Computed values

formula & symmetry & case & method & result & observed \\
\hline
Hg2SnF6 & C2/m & - & r2SCAN+rVV10 & volume 16 Å³ per atom & - \\
ilmenite MgTiO3 & - & - & HSE06 & computed least direct gap 5.40 eV; density 3.92 g/cm³; energy above competing phases -9 meV/atom & band gap 3.7 eV (298 K), density 3.91 g/cm³ (hexagonal) \\
tetragonal LuBi2O4I & P4/mmm, no. 123 & - & r2SCAN & density 8.91 g/cm³; energy above competing phases -34 meV/atom & - \\
CsAsCl6 & P1 & - & HSE06 & computed band gap 3.8 eV & - \\
Mo3Te2O15 & Cc & - & r2SCAN & density 5.32 g/cm³; energy above competing phases 18 meV/atom; cohesive energy 4.80 eV/atom & - \\
rhombohedral Ca3Ru(CN)4 & R3m, no. 160 & - & r2SCAN+rVV10 & static dielectric constant 16 & - \\
triclinic Ba2N3 & P-1, no. 2 & - & LDA & density 4.92 g/cm³; states at Fermi level 0.65 per eV per atom & - \\
K2MgV4O12 & P213 & - & HSE06 & computed band gap 3.2 eV & - \\
BaCdSbAs & Imm2 & - & HSE06 & computed band gap 0.5 eV & - \\
KNaBi2S4 & C2/m & - & r2SCAN & volume 26 Å³ per atom & - \\
BaTaNbO6 & Pc & - & r2SCAN & volume 14 Å³ per atom & - \\
trigonal Hf3PdPt2Sn3 & P3m1, no. 156 & - & r2SCAN+rVV10 & computed band gap 0.8 eV & - \\
MgZn3Ti2O8 & C2/m & - & HSE06 & computed band gap 4.1 eV & - \\
tetragonal NaBeP & P4/nmm, no. 129 & - & GW (G0W0 from r2SCAN) & computed band gap 2.7 eV & - \\
rhombohedral RbScP2O7 & R3m, no. 160 & - & r2SCAN & density 3.05 g/cm³; energy above competing phases 39 meV/atom; cohesive energy 5.70 eV/atom & - \\
tetragonal CdInAlTe4 & I-4, no. 82 & - & r2SCAN+rVV10 & magnetic moment 0.0 μB per atom & - \\
arsenopyrite-type RuSbTe & P21/c & temperature: 300 & Boltzmann equation in PET-OMat, on a structure that the potential relaxed and DFT didn't & share of the lattice thermal conductivity that is tunnelling between modes at 300 K by the Boltzmann equation in a learned potential 1 %; share of the heat-carrying phonons' scattering that is by four-phonon collisions at 300 K by the Boltzmann equation in a learned potential 3 %; free path beyond which half of the heat is carried at 300 K by the Boltzmann equation in a learned potential 85.2 nm & - \\
KOCN & P-3m1 & - & r2SCAN & formation energy -1.1 eV per atom & - \\
tetragonal Mg2HgIn2 & I4/mmm, no. 139 & - & r2SCAN+rVV10 & formation energy -0.1 eV per atom & - \\
BrCl & Cmcm & - & HSE06+D3 & volume 29 Å³ per atom & - \\
Ca2RuH6 & Fm-3m & - & r2SCAN & volume 10 Å³ per atom & - \\
trigonal LaAlSi2 & P-3m1, no. 164 & - & r2SCAN & density 4.25 g/cm³; energy above competing phases -2 meV/atom; cohesive energy 4.78 eV/atom; states at Fermi level 0.28 per eV per atom & - \\
Ba2InSbO6 & Fm-3m & - & G0W0 from r2SCAN & least direct gap by G0W0 from r2SCAN 3.09 eV; excess of the least direct gap over the band gap by G0W0 from r2SCAN 0.00 eV & - \\
Th3ScSn3Bi & R3m & - & r2SCAN & magnetic moment 0.0 μB per atom & - \\
Be2GeSe4 & I-4 & - & r2SCAN+rVV10 & computed band gap 1.3 eV & - \\
trigonal Ge2Te3Br4 & P-3m1, no. 164 & - & r2SCAN+D4 & density 4.91 g/cm³; energy above competing phases 73 meV/atom & - \\
tetragonal In4GeO4 & I-4, no. 82 & - & r2SCAN & computed least direct gap 1.14 eV & - \\
tetragonal La4Th & I4/mmm, no. 139 & - & r2SCAN+rVV10 & density 7.51 g/cm³; energy above competing phases 15 meV/atom; cohesive energy 4.64 eV/atom; states at Fermi level 1.41 per eV per atom & - \\
tetragonal AgGaS2 & - & - & r2SCAN+rVV10 & lowest optical vibration at Γ 30 cm⁻¹; highest vibration at Γ, with the longitudinal shift 395 cm⁻¹ & - \\
NbB2 & I41/amd & - & PBEsol, quasi-harmonic to first order & mean linear thermal expansion at 300 K by PBEsol 5.8 10⁻⁶/K; mean linear thermal expansion from 300 to 1000 K by PBEsol 7.6 10⁻⁶/K; mean Grüneisen parameter at 300 K by PBEsol 1.70 & NbB2 (P6/mmm): linear thermal expansion coefficient 8 10⁻⁶/K \\
tetragonal SrTe2 & I4/mcm, no. 140 & temperature: 300 & Boltzmann equation in PET-MAD (on a structure that the potential relaxed and DFT didn't) & mean lattice thermal conductivity at 300 K by the Boltzmann equation in a learned potential 2.00 W/(m K); lattice thermal conductivity in its best direction at 300 K by the Boltzmann equation in a learned potential 2.20 W/(m K); lattice thermal conductivity in its worst direction at 300 K by the Boltzmann equation in a learned potential 1.80 W/(m K); ratio of the best direction's lattice thermal conductivity to the worst's at 300 K by the Boltzmann equation in a learned potential 1.19; mean lattice thermal conductivity with one isotope of each element at 300 K by the Boltzmann equation in a learned potential 2.10 W/(m K); mean width of the phonons, as a share of their frequency, at 300 K by the Boltzmann equation in a learned potential 2.1 % & - \\
KCuS & Pnma & - & r2SCAN+rVV10 & static dielectric constant 6 & - \\